Calculated properties

KIO3 [R3c] / hybrid DFT (HSE06) / formation energy: -0.85 eV per atom [experiment: KIO3 (P1): formation enthalpy = -1.05 eV/atom (298 K)]
AlCa10Li [I4/mmm] / DFT (r2SCAN) / formation energy: -0.04 eV per atom
IrMnAs [P21/m] / DFT (r2SCAN) / formation energy: -0.29 eV per atom
PdTl3Br5 [Immm] / r2SCAN+rVV10 / formation energy: -0.72 eV per atom
WSeBr [F-43m] / DFT (r2SCAN) / formation energy: -0.52 eV per atom
Au5Cs3Te4 [C2/m] / r2SCAN+rVV10 / formation energy: -0.56 eV per atom
FeGeSb2 [I-42d] / DFT (r2SCAN) / formation energy: 0.26 eV per atom
HfSeS [Pnma] / DFT (PBE) / formation energy: -1.40 eV per atom
BeCaSiO4 [Cc] / DFT (r2SCAN) / formation energy: -3.18 eV per atom
SnI2F2 [Cmce] / r2SCAN+rVV10 / formation energy: -1.53 eV per atom
CrCsBr3 [P21/c] / r2SCAN+rVV10 / formation energy: -1.44 eV per atom
Ga12PtY4 [Im-3m] / DFT (PBE) / formation energy: -0.63 eV per atom
BiGaMgTe [Pmm2] / r2SCAN+rVV10 / formation energy: -0.48 eV per atom
NaSbTe2 [R-3m] / r2SCAN+D3 / formation energy: -0.54 eV per atom
Mn3O(CN2)2 [R-3m] / DFT (r2SCAN) / formation energy: -0.61 eV per atom
AlMgNaF6 [Cm] / DFT (r2SCAN) / formation energy: -3.68 eV per atom
BaLiAs [P63/mmc] / DFT (PBE) / formation energy: -1.00 eV per atom
CsAgTe [I4/mmm] / DFT (r2SCAN) / formation energy: -0.68 eV per atom
PbNdSb2 [Pmmn] / r2SCAN+rVV10 / formation energy: -0.71 eV per atom
Ag5Mg [P-62m] / DFT (r2SCAN) / formation energy: -0.08 eV per atom
AgBiO3 [Im-3] / DFT (r2SCAN) / formation energy: -0.69 eV per atom
HfThN3 [Pbam] / DFT (r2SCAN) / formation energy: -1.67 eV per atom
MnCsHO [Ima2] / DFT (r2SCAN) / formation energy: -1.07 eV per atom
Ca2Mn2PdSb4 [P4mm] / DFT (r2SCAN) / formation energy: -0.67 eV per atom